At the DFT (LDA) level, rhombohedral GaAl6As5Sb2 (No. 160) (remark: doubtful: it includes the strain energy of another functional's geometry) shows a ΔEf of -0.35 eV/atom.
At the DFT (LDA) level, monoclinic Pb5HgTe6 (No. 12) (remark: doubtful: it includes the strain energy of another functional's geometry) shows a ΔEf of -0.26 eV/atom.
At the DFT-PBEsol level, tetragonal Sr2Mn3As2O2 (No. 119) shows a ΔEf of -1.34 eV/atom.
At the DFT (LDA) level, orthorhombic Mg3HfZr2Ir3In3 (No. 44) (remark: doubtful: it includes the strain energy of another functional's geometry) shows a ΔEf of -0.50 eV/atom.